Computed values

## α-alumina, substitutional P impurity at the Al site (P_Al), charge -4, atom: O with 3 Al at 1.76 to 2.02 Å, 1 P at 1.81 Å and 1 O at 2.22 Å, 1.8 Å from the defect
PBEsol ΔSCF on r2SCAN geometries results
remark: such values missed their lab check
O 1s binding energy shift with respect to the pristine bulk: -2.30 eV

## fluorinated monoclinic HfO2(-111), with 18.3 F per nm², O atom (bonded to H and C, and to Hf of the surface; donating an H bond to F) of intact adsorbed MeOH, coverage 0.76 per nm²
PBEsol ΔSCF on r2SCAN+rVV10 geometries results
remark: not checked against measurements; the surface is metastable, as it has a lower form; a bond of the surface opens
O 1s BE shift from O bonded to H and C in methanol vapor: 0.85 eV

## a-ZrO₂ on a-Al₂O₃, O atom (bonded to 4 Al at 1.79 to 2.06 Å; 4.5 Å from the defect's centre; 4.1 Å into the amorphous Al2O3 from the interface) at an O vacancy (charge 0; 3.1 Å into the amorphous Al2O3 from the interface) in a stack
r2SCAN ΔSCF on HSE06 geometries results
remark: atoms' shifts narrowly missed their lab check; one small model of the interface; includes a wider rearrangement of the stack
defect-induced shift in the O 1s binding energy of the same atom: 0.90 eV

## Si(001)–SiO₂ interface model 2, O atom (bonded to 2 Si at 1.62 to 1.63 Å with an angle of 139°; 3.3 Å from the defect's centre; 1.6 Å into the amorphous SiO2 from the interface) at a Si dangling bond (backed by three Si, a centre of the Pb family) (charge 0; spin moment 1 μB; 1.3 Å into the Si from the interface) in a stack
HSE06 ΔSCF results
remark: atoms' shifts narrowly missed their lab check; one small model of the interface; the mean of any spin-split line
defect-induced shift in the O 1s binding energy of the same atom: -0.02 eV

## HfO₂/Si(001) stack, O atom (bonded to 2 Si at 1.68 to 1.69 Å and 1 Hf at 2.81 Å; 0.3 Å into the amorphous HfO2 from the interface) in a stack
r2SCAN ΔSCF on HSE06 geometries results
remark: atoms' shifts narrowly missed their lab check; one small model of the interface
O 1s BE shift (reference: mean peak position inside the amorphous HfO₂ film): 1.36 eV

## amorphous multicomponent oxide with In, Ga and Zn cations in a mole ratio of 2:1:2, O atom (neighbours Zn at 2.00 Å (which has 4 O), Zn at 2.02 Å (4 O), In at 2.18 Å (5 O), In at 2.25 Å (6 O); 2.7 Å from the defect) at an O vacancy (charge 0; the missing O was bonded to 2 Ga and 1 Zn; nearest metals Ga at 1.4 Å, Ga at 1.7 Å, Zn at 2.0 Å, Zn at 3.0 Å and In at 3.2 Å)
LAK ΔSCF on r2SCAN geometries results
remark: not checked against measurements; a learned potential made the glass
O 1s core-level shift (CLS) from the mean O binding energy in the pristine film: 0.11 eV

## low-density a-InGaZnO₄ (ρ = 4.75 g/cm³), O atom (neighbours Ga at 1.82 Å (which has 4 O), Zn at 1.86 Å (3 O), Zn at 1.88 Å (3 O); 3.32 Å from the defect) at an O vacancy (charge 0; the missing O was bonded to 1 In, 1 Ga and 1 Zn; nearest metals In at 1.7 Å, Ga at 1.7 Å, Zn at 2.4 Å, Ga at 3.0 Å and Zn at 3.7 Å)
r2SCAN ΔSCF results
remark: not checked against measurements; a learned potential made the glass
O 1s core-level shift (CLS) from the mean O binding energy in the pristine film: 0.29 eV

## sandwich of non-crystalline SiO₂ between ruthenium (0001) slabs enriched in oxygen by 1.1 atoms per nm², O atom (bonded to 1 Si at 1.64 Å and 2 Ru at 2.17 to 2.24 Å; 1.7 Å into the amorphous SiO2 from the electrode's outer plane) in a stack
r2SCAN ΔSCF results
remark: atoms' shifts narrowly missed their lab check; one small model of the interface; the shift's zero is unsure by a few tenths of an eV
O 1s BE shift (reference: mean peak position in amorphous SiO₂, 3–5.5 Å from the metal): -1.79 eV

## monoclinic HfO₂(001) film with Ti₃AlC(001) top and bottom electrodes, O atom (bonded to 3 Hf at 2.06 to 2.22 Å; 3.0 Å from the defect's centre; 3.2 Å into the monoclinic HfO2(001) from the electrode's outer plane) at interstitial O (2.1 Å into the monoclinic HfO2(001) from the electrode's outer plane) in a stack
r2SCAN ΔSCF results
remark: atoms' shifts narrowly missed their lab check; one small model of the interface; includes a wider rearrangement of the stack; the stack's own moments are left out
defect-induced shift in the O 1s binding energy of the same atom: -0.23 eV

## bare RuAl(110), O atom (bonded to C, and to Ru of the surface; one of 4 alike) of intact adsorbed Cr(CO)6, coverage 1.00 per nm²
PBEsol ΔSCF on r2SCAN+rVV10 geometries results
remark: not checked against measurements; at best metastable, as a reacted form is lower
O 1s core-level shift (CLS) from O bound to C in gas-phase Cr(CO)₆ after conversion to the vacuum scale by adding the adsorbate-free surface's work function: -4.06 eV

## Al2O3 on Ga-terminated GaAs(001), O atom (bonded to 2 Al at 1.69 to 1.71 Å with an angle of 157°; 1.9 Å into the amorphous Al2O3 from the interface) in a stack
PBEsol ΔSCF on HSE06 geometries results
remark: atoms' shifts narrowly missed their lab check; one small model of the interface
O 1s BE shift (reference: mean peak position inside the amorphous Al₂O₃ film): -2.07 eV
initial-state (IS) term of the O 1s core-level shift (CLS) with the mean line inside the amorphous Al₂O₃ taken as zero: -1.79 eV
final-state part of the O 1s CLS (vs. a-Al₂O₃ interior mean): -0.28 eV

## amorphous In-Zn oxide (In:Zn = 1:1), O atom (of a hydroxyl; neighbours Zn at 2.11 Å (which has 5 O), In at 2.19 Å (6 O), In at 2.40 Å (6 O); H at 0.972 Å; 0.97 Å from the defect) at interstitial H (charge -1; as a hydroxyl; nearest metals Zn at 2.2 Å, Zn at 2.4 Å, In at 2.6 Å, In at 2.6 Å and In at 2.7 Å)
HSE06 ΔSCF on r2SCAN geometries results
remark: a learned potential made the glass; metals trap two of the electrons, and in HSE06 such forms are almost never as stable as charge +1; includes a lasting rearrangement of the glass; without the cell's charged background, about 0.2 eV higher per unit of positive charge
O 1s core-level shift (CLS) from the mean O binding energy in the pristine film: 0.46 eV

## hexagonal lanthanum oxide, O-H pair (Oᵢ–Hᵢ), charge +1, on the O site with 6 La at 2.73 Å, atom: O with 1 O at 1.47 Å and 4 La at 2.46 to 3.13 Å, bonded to the defect's own O
r2SCAN ΔSCF results
remark: such values missed their lab check
ΔEB(O 1s) relative to the same site in the perfect lattice: 3.06 eV
O 1s XPS chemical shift vs. the mean of all oxygen sites in the defect-free crystal: 2.79 eV
O 1s BE shift due to initial-state effects, relative to the same lattice site in the pristine bulk: 2.54 eV
ΔEB(O 1s) due to final-state effects (vs. the same site in the pristine host): 0.52 eV

## bare (110)-oriented molybdenum surface, O atom (bonded to C and Si, and to 2 Mo of the surface) of intact adsorbed Si(OEt)4, surface coverage 0.89 nm⁻²
r2SCAN ΔSCF on r2SCAN+rVV10 geometries results
remark: not checked against measurements; partly dissociated, with a bond stretched by over 18%
core-level O 1s binding-energy shift (relative to O bonded to C and Si in gaseous Si(OEt)4, after adding the adsorbate-free surface's work function): -0.92 eV
initial-state part of the O 1s shift (relative to O bonded to C and Si in gaseous Si(OEt)4, after adding the adsorbate-free surface's work function): 2.33 eV
final-state (screening) part of the O 1s shift (relative to O bonded to C and Si in gaseous Si(OEt)4, after adding the adsorbate-free surface's work function): -3.25 eV

## HfO2/nitrided SiO2 on Si(001), O atom (bonded to 4 Hf at 2.06 to 2.47 Å; 3.6 Å into the amorphous HfO2 from the SiO2/HfO2 interface nearest the channel's upper face) in a stack
PBEsol ΔSCF on HSE06 geometries results
remark: atoms' shifts narrowly missed their lab check; one small model of the interface; a final state kept from drawing electrons into an empty level; includes this model's interface dipole
O 1s XPS chemical shift referenced to the mean line in the interior of the amorphous SiO₂ above the channel: -1.11 eV
O 1s initial-state shift with respect to the average binding energy in the interior of the amorphous SiO₂ on top of the channel: 0.11 eV
total minus initial-state O 1s core-level shift, both relative to the mean line inside the amorphous SiO₂ on the channel's upper face: -1.22 eV

## wurtzite beryllium oxide [No. 186], vacant O site (Va_O), charge -2, atom: O with 3 Be at 1.54 to 1.60 Å, 2.9 Å from the defect
HSE06 ΔSCF on r2SCAN geometries results
remark: such values missed their lab check
O 1s binding energy shift with respect to the pristine bulk: -2.78 eV

## HfZrO4 [Pc], W on Hf's site next to a vacancy of Zr, polar orthorhombic phase, Hf and Zr in alternate (001) planes, charge -2, atom: O with 1 W at 1.78 Å and 1 Zr at 2.25 Å, 1.8 Å from the defect
r2SCAN ΔSCF results
remark: such values missed their lab check
ΔEB(O 1s) relative to the same site in the perfect lattice: 0.45 eV
O 1s XPS chemical shift vs. the mean of all oxygen sites in the defect-free crystal: 0.23 eV
O 1s BE shift due to initial-state effects, relative to the same lattice site in the pristine bulk: 0.86 eV
ΔEB(O 1s) due to final-state effects (vs. the same site in the pristine host): -0.41 eV

## amorphous Ga-Zn-O with Ga:Zn = 5:1, O atom (neighbours Ga at 1.84 Å (which has 4 O), Ga at 1.85 Å (4 O), Ga at 2.15 Å (5 O)), defect-free quenched configuration #1
HSE06 ΔSCF on r2SCAN geometries results
remark: not checked against measurements; a learned potential made the glass
O 1s core-level shift (CLS) from the mean O binding energy in the pristine film: -0.26 eV

## amorphous multicomponent oxide with In, Ga and Zn cations in a mole ratio of 1:1:2, O atom (of a hydroxyl; neighbours Zn at 1.91 Å (which has 4 O), Zn at 2.05 Å (5 O); H at 0.966 Å; 0.97 Å from the defect) at interstitial H (charge -1; as a hydroxyl; nearest metals Zn at 2.5 Å, Zn at 2.6 Å, Ga at 2.9 Å, In at 3.4 Å and Ga at 3.5 Å)
LAK ΔSCF on r2SCAN geometries results
remark: a learned potential made the glass; metals trap two of the electrons, and in HSE06 such forms are almost never as stable as charge +1; without the cell's charged background, about 0.2 eV higher per unit of positive charge
O 1s core-level shift (CLS) from the mean O binding energy in the pristine film: 1.50 eV

## amorphous In-Zn-O with In:Zn = 1:5, O atom (neighbours Zn at 1.94 Å (which has 3 O), Zn at 2.00 Å (4 O), Zn at 2.00 Å (4 O), Zn at 2.09 Å (4 O); 2.35 Å from the defect) at an O vacancy (charge +2; the missing O was bonded to 4 Zn; nearest metals Zn at 2.0 Å, Zn at 2.4 Å, Zn at 2.4 Å, Zn at 2.5 Å and Zn at 3.2 Å)
r2SCAN ΔSCF results
remark: not checked against measurements; a learned potential made the glass; includes a lasting rearrangement of the glass; without the cell's charged background, about 0.2 eV higher per unit of positive charge
O 1s core-level shift (CLS) from the mean O binding energy in the pristine film: 0.46 eV

## amorphous multicomponent oxide with In, Ga and Zn cations in a mole ratio of 2:1:3, O atom (of a hydroxyl; neighbours Zn at 2.03 Å (which has 3 O), Zn at 2.08 Å (5 O), Zn at 2.09 Å (4 O), Zn at 2.20 Å (5 O); H at 1.059 Å; 1.06 Å from the defect) at interstitial H (charge -1; as a hydroxyl; nearest metals Zn at 2.3 Å, Zn at 2.4 Å, Zn at 2.5 Å, In at 2.5 Å and Zn at 2.7 Å)
r2SCAN ΔSCF results
remark: a learned potential made the glass; it may ionize in a larger cell; metals trap two of the electrons, and in HSE06 such forms are almost never as stable as charge +1; includes a lasting rearrangement of the glass; without the cell's charged background, about 0.2 eV higher per unit of positive charge
O 1s core-level shift (CLS) from the mean O binding energy in the pristine film: -0.05 eV

## (0001) face of ruthenium with 25% of its hcp hollows filled by oxygen in a 2×2 superstructure, O atom (in ClMoO2; bonded to Mo) of the adsorbed product of the step MoO2Cl2 → MoO2Cl* + Cl*, surface coverage 0.99 nm⁻²
RPBE ΔSCF on r2SCAN+rVV10 geometries results
remark: not checked against measurements; the product may have lower forms
O 1s core-level shift (CLS) from O bound to Mo in gas-phase MoO₂Cl₂ after conversion to the vacuum scale by adding the adsorbate-free surface's work function: -3.54 eV

## a-HfO₂ on a-Al₂O₃, O atom (bonded to 3 Al at 1.78 to 2.01 Å and 1 Hf at 2.66 Å; 2.4 Å from the defect's centre; 1.5 Å into the amorphous Al2O3 from the interface) at an O vacancy (charge 0; 0.3 Å into the amorphous Al2O3 from the interface) in a stack
HSE06 ΔSCF results
remark: atoms' shifts narrowly missed their lab check; one small model of the interface
defect-induced shift in the O 1s binding energy of the same atom: 0.08 eV

## amorphous Al₂O₃ on the (2̄01) surface of β-Ga₂O₃, O atom (bonded to 3 Al at 1.76 to 1.93 Å; 5.0 Å into the amorphous Al2O3 from the interface) in a stack
r2SCAN ΔSCF on HSE06 geometries results
remark: atoms' shifts narrowly missed their lab check; one small model of the interface; the glass has partly ordered; includes this model's interface dipole
ΔBE of O 1s (reference: mean line inside β-Ga₂O₃): 0.11 eV

## a-Ga₂O₃, O atom (of a hydroxyl; neighbours Ga at 1.94 Å (which has 5 O), Ga at 1.97 Å (5 O); H at 0.968 Å; 0.97 Å from the defect) at interstitial H (charge +1; as a hydroxyl; nearest metals Ga at 2.4 Å, Ga at 2.5 Å, Ga at 3.0 Å, Ga at 3.3 Å and Ga at 3.4 Å)
LAK ΔSCF on r2SCAN geometries results
remark: a learned potential made the glass; without the cell's charged background, about 0.2 eV higher per unit of positive charge
O 1s core-level shift (CLS) from the mean O binding energy in the pristine film: 1.85 eV

## amorphous In-Ga-Zn oxide (In:Ga:Zn = 1:1:4), O atom (neighbours Zn at 1.95 Å (which has 4 O), Zn at 1.96 Å (5 O), In at 2.13 Å (5 O); 2.34 Å from the defect) at interstitial H (charge -1; as H on metal; nearest metals Zn at 1.7 Å, Zn at 1.8 Å, Zn at 2.2 Å, Zn at 2.7 Å and Zn at 2.9 Å)
HSE06 ΔSCF on r2SCAN geometries results
remark: not checked against measurements; a learned potential made the glass; usually not the lowest form at this charge; without the cell's charged background, about 0.2 eV higher per unit of positive charge
O 1s core-level shift (CLS) from the mean O binding energy in the pristine film: -0.97 eV

## orthorhombic Hf₀.₅Zr₀.₅O₂ thin film between (111)-oriented TiN electrodes, with 5.6 additional oxygen atoms per square nanometer, added O atom (bonded to 6 Ti at 2.12 to 2.25 Å; 1.1 Å into the electrode from the electrode's outer plane that the polarization points towards) at O on N's site (1.1 Å into the electrode from the electrode's outer plane that the polarization points towards) in a stack
LAK ΔSCF on r2SCAN geometries results
remark: atoms' shifts narrowly missed their lab check; one small model of the interface; the oxide has a head-to-head domain wall; the shift's zero is unsure by a few tenths of an eV; includes this model's interface dipole
core-level O 1s binding-energy shift (relative to the mean line 3 to 5.5 Å from the metal in the orthorhombic Hf0.5Zr0.5O2 without the defect): 0.25 eV

## bare Ir(111), O atom (bonded to H and C, and to Ir of the surface) of intact adsorbed MeOH, coverage 0.98 per nm²
RPBE ΔSCF on r2SCAN+rVV10 geometries results
remark: not checked against measurements
core-level O 1s binding-energy shift (relative to O bonded to H and C in gaseous MeOH, after adding the adsorbate-free surface's work function): -0.80 eV

## Al₂O₃ film on the Al₀.₂₅Ga₀.₇₅N(0001) substrate, O atom (bonded to 3 Al at 1.78 to 2.00 Å; 6.4 Å from the defect's centre; 5.0 Å into the amorphous Al2O3 from the interface at the Ga face (0001) of Al0.25Ga0.75N) at an O vacancy (charge 0; 3.2 Å into the amorphous Al2O3 from the interface at the N face (000-1) of Al0.25Ga0.75N) in a stack
r2SCAN ΔSCF on HSE06 geometries results
remark: atoms' shifts narrowly missed their lab check; one small model of the interface; the glass has partly ordered
ΔEB(O 1s) referenced to the average line position inside the a-Al₂O₃ layer without the defect: -0.33 eV

## beta-silicon nitride, O-B pair (Oᵢ–B_Si), charge -1, atom: O with 1 N at 1.52 Å and 1 Si at 1.77 Å, part of the defect
HSE06 ΔSCF on r2SCAN geometries results
remark: such values missed their lab check
O 1s core-level shift with respect to O_N in the +1 charge state: -3.18 eV

## amorphous multicomponent oxide with In, Ga and Zn cations in a mole ratio of 3:1:2, O atom (neighbours Ga at 1.86 Å (which has 4 O), In at 2.09 Å (5 O), In at 2.13 Å (5 O)), defect-free quenched configuration #5
r2SCAN ΔSCF results
remark: not checked against measurements; a learned potential made the glass
O 1s core-level shift (CLS) from the mean O binding energy in the pristine film: 0.12 eV

## amorphous multicomponent oxide with In, Ga and Zn cations in a mole ratio of 1:3:2, O atom (of a hydroxyl; neighbours Ga at 1.85 Å (which has 4 O), Zn at 2.00 Å (3 O); H at 0.983 Å; 0.98 Å from the defect) at interstitial H (charge -1; as a hydroxyl; nearest metals Ga at 2.5 Å, Zn at 2.5 Å, Ga at 2.6 Å, In at 3.0 Å and Zn at 3.4 Å)
r2SCAN ΔSCF results
remark: a learned potential made the glass; metals trap two of the electrons, and in HSE06 such forms are almost never as stable as charge +1; without the cell's charged background, about 0.2 eV higher per unit of positive charge
O 1s core-level shift (CLS) from the mean O binding energy in the pristine film: 0.83 eV